When Al on Ga's site next to a vacancy of O in InGaZnO4 (P2/m) (with its cations ordered, on the O site with 1 Ga + 3 In neighbours at a mean 2.15 Å, net spin 0 μB at charge +2 and 1 μB at charge +1) is calculated with r²SCAN (remark: one charge is never the lowest (negative U); the pair isn't bound at some charges; one charge would lose its carrier to a band; such energies were too low in their lab check), the vertical optical ionization energy, electron to the conduction band, initial charge state +1 is 0.78 eV and the Eem for hole capture at q = +1 (vertical, if radiative) is 1.01 eV. We ran rev-vdW-DF2//r²SCAN+rVV10 on the reaction Ru(chd)(CO)3 → Ru(chd)(CO)2* + CO (Ru(chd)(CO)3 = tricarbonyl(1,3-cyclohexadiene)ruthenium) at a full inhibitor layer of trimethoxy(propyl)silane (bound by Si(nPr)(OMe)3 + H* → SiC5H13O2* + CH4O; 2.8 per nm²), less one molecule per cell, on amorphous SiO₂ with 4.1×10¹⁴ OH/cm² (cell footprint 1.45 nm²) (remark: not checked against measurements; one patch of a glass that a learned potential made; the slab has a lower form) and found that its ΔE, separated reactants → adsorbed products is 0.97 eV.